Task: estimate the r2SCAN meta-GGA result for a neutral Cr interstitial in CsCr5Se8 [C2/m] (28-atom cell, from the pure elements).
Answer: E_f 0.68 eV

Task: estimate the r2SCAN meta-GGA result for the GeSc2Te4(100) surface [I-4m2, #119] (film 8.7 angstroms in thickness).
Answer: surface energy 0.30 J m-2

Q: What does r2SCAN meta-GGA give for the WCo5(10-10) surface [P-62m, #189] (film 3.8 angstroms in thickness)?
A: The average DOS within approximately ±0.2 eV of the Fermi level is 1.108 states/eV per atom, the spin polarization near the Fermi level is -15.92 % and the largest on-site spin moment is 1.955 μ_B.

Q: What does r²SCAN+D3(BJ)-ATM give for Ca2Al3Se6 [C2/m, #12]?
A: The calculated energy band gap is 0.00 eV.

Q: What does SG4 give for Zr3Si2 [P4/mbm, #127]?
A: The average volume per atom is 18.2 Å³/atom.

Task: estimate the DFT-LDA result for a (110)-oriented film of Mg2ZrTi (ca. 8 Å thick).
Answer: calculated energy band gap 0.00 eV

Q: What does HSE06 hybrid DFT give for a neutral selenium vacancy (site 5 of 6) in Cd5ZnSe6 [P3m1, #156] (36-atom supercell, referenced to the pure elements) (remark: doubtful: it includes the strain energy of another functional's geometry)?
A: The E_f is 3.15 eV.

Q: What does HSE06 hybrid DFT give for a neutral molybdenum vacancy in MoCuAl2 [Cmmm, #65] (32-atom simulation cell)?
A: The average DOS within approximately ±0.4 eV of the Fermi level is 0.263 states/eV per atom.

Task: estimate the r2SCAN meta-GGA result for FeIr3 [Pm-3m, #221].
Answer: average DOS within approximately ±0.4 eV of the Fermi level 0.860 states/eV per atom, spin polarization near the Fermi level 23.40 % and largest on-site spin moment 3.276 μ_B

Q: What does r2SCAN meta-GGA give for Ba3Ti2SnO9 [P-3m1, #164]?
A: The unit cell dimension a is 5.718 Å and the unit cell dimension c is 7.005 Å.

Q: What does WC give for Ni3Au2In2 [R-3m]?
A: The average DOS within approximately ±0.2 eV of the Fermi level is 0.582 states/eV per atom.

Q: What does N12-SX give for thortveitite-type Tm2Si2O7 (remark: not the ground state)?
A: The largest on-site spin moment is 1.983 μ_B.

Q: What does DFT (PBEsol) give for Co2Ag2Cu [C2/m, #12]?
A: The unit cell dimension a is 8.901 Å, the b lattice parameter is 2.697 Å, the unit cell dimension c is 6.501 Å, the density is 9.954 g/cm³, the average nearest-neighbour interatomic distance is 2.469 Å and the β (conventional cell) is 121.9 °.

Task: estimate the HSE06 hybrid DFT result for tin-site aluminum in Cd3ZnSn2O8 [Imm2, #44] (1/4 substitution).
Answer: calculated widest DOS gap near the Fermi level E_F 1.485 eV, calculated gap between the highest occupied and lowest unoccupied levels 0.000 eV and largest on-site spin moment 0.207 μ_B

Task: estimate the SevenNet-0 (machine-learned potential) result for a neutral tantalum antisite on the nickel site in TaCo2Ni [P4/mmm, #123] (32-atom supercell, referenced to the pure elements).
Answer: E_f 0.38 eV

Q: What does r2SCAN meta-GGA give for the CaTaIr(101) surface [P4/nmm, #129] (film 7.5 angstroms in thickness)?
A: The surface energy is 1.62 J m-2.